Computed values

HSE06 run on orthorhombic AlIn3N4 (Amm2, orthorhombic) finished: theoretical lowest direct bandgap = 1.232 eV
HSE06 run on orthorhombic AlGa3P2As2 (Pmm2, orthorhombic), under an applied pressure of 1 GPa finished: theoretical lowest direct bandgap = 2.070 eV
DD-PBE0 run on orthorhombic AuRb4Br3 (Cmmm, orthorhombic), in the Cs4AuBr3 lattice finished: theoretical lowest direct bandgap = 5.217 eV
HSE06 run on trigonal GaB2NP2 (P3m1, trigonal), in the GaB2NAs2 lattice finished: theoretical lowest direct bandgap = 1.498 eV
SCAN run on Al3PAsSb (P3m1) finished: theoretical lowest direct bandgap = 1.099 eV
HSE06 run on monoclinic AuAg2Li3F6 (C2/m, monoclinic) finished: theoretical lowest direct bandgap = 3.354 eV
r²SCAN+D3(BJ)-ATM run on rhombohedral strontium carbonate (R3m, rhombohedral), uniaxially strained by +2% along [1-100] finished: theoretical lowest direct bandgap = 5.430 eV
HSE06 run on trigonal Zn5Hg2MgSe8 (P3m1, trigonal), in the MgHg2Zn5S8 lattice finished: theoretical lowest direct bandgap = 1.436 eV
HSE06 run on 2H-SiGe finished: theoretical lowest direct bandgap = 1.154 eV
HSE06 run on monoclinic tricalcium tungstate (C2/m, monoclinic), uniaxially strained by -3% along [100] finished: theoretical lowest direct bandgap = 4.664 eV
r2SCAN run on tetragonal ZnRb2GeSe4 (I-42m, tetragonal), (100) plane strained biaxially by -1% finished: theoretical lowest direct bandgap = 2.428 eV
HSE06 run on Cd5S4Se (R3m) finished: theoretical lowest direct bandgap = 1.682 eV
SOGGA11-X run on Cd2GaPN4 (Pmn21) finished: theoretical lowest direct bandgap = 4.012 eV
HSE06 run on InGa4BAs6 (P3m1) finished: theoretical lowest direct bandgap = 0.178 eV
HSE06 run on orthorhombic CdCu2GeS2Te2 (Fmm2, orthorhombic) finished: theoretical lowest direct bandgap = 0.763 eV
HSE06 run on trigonal AgLaMgP2 (P3m1, trigonal), in the MgLaAuP2 lattice finished: theoretical lowest direct bandgap = 2.028 eV
HSE06 run on cubic Sc2SrSe4 (Fd-3m, cubic) finished: theoretical lowest direct bandgap = 2.697 eV
PBEsol run on orthorhombic HgCd2MgTe4 (Amm2, orthorhombic) finished: theoretical lowest direct bandgap = 0.390 eV
DD-RSH-CAM run on triclinic Al2CdSeTe3 (P1, triclinic), uniaxially strained by -1.5% along [010] finished: theoretical lowest direct bandgap = 2.759 eV
HSE06 run on ScCu2GaO4 (P-3m1), +1.5% biaxial strain in the (0001) plane finished: theoretical lowest direct bandgap = 3.456 eV
HISS run on WMo3Se4Te4 (P3m1) finished: theoretical lowest direct bandgap = 0.681 eV
HISS run on tetragonal Hg2Cd2MgSe5 (I-4m2, tetragonal), uniaxially strained by -3.6% along [110] finished: theoretical lowest direct bandgap = 1.217 eV, total energy per atom referenced to zero strain = 3.130 meV/atom, σ (uniaxial, tension positive) = -0.934 GPa
evGW@r²SCAN run on orthorhombic Mg2AsN3 (Cmc2_1, orthorhombic) finished: theoretical lowest direct bandgap = 5.127 eV
HISS+SOC run on β-gold monoselenide, uniaxially strained by +1.5% along [001] (remark: doubtful) finished: theoretical lowest direct bandgap = 1.814 eV